| formula | space group | experimental value | functional | remark | ΔH$_{f}$ [eV atom⁻¹] |
|---|---|---|---|---|---|
| NiPtRb$_{4}$H$_{4}$ | P4/mmm | - | MACE-MPA-0 (machine-learned potential) | - | -0.2 |
| TiNb$_{2}$Sr$_{3}$O$_{9}$ | P$\bar{3}$m1 | - | SevenNet-l3i5 (machine-learned potential) | - | -2.9 |
| MnCdSe$_{2}$ | R$\bar{3}$m | - | PBEsol | - | -0.4 |
| tetragonal As1 Br6 Cs2 Li1 | P4/mmm, #123 | - | SevenNet-0 (machine-learned potential) | - | -1.3 |
| LiVO2 | R3m | - | r²SCAN+rVV10 | doubtful: it includes the strain energy of another functional's geometry | -2.5 |
| AlSb | P6$_{3}$/mmc | AlSb (cubic, F-43m): formation enthalpy -50.2 kJ/mol (298 K) | PET-OMAD-S (machine-learned potential) | - | 0.0 |
| BaSeTe | Cc | - | MACE-MPA-0 (machine-learned potential) | - | -1.3 |
| A15 V3Si | Pm-3n | formation enthalpy -36 kcal/mol (298 K) | PBEsol | - | -0.5 |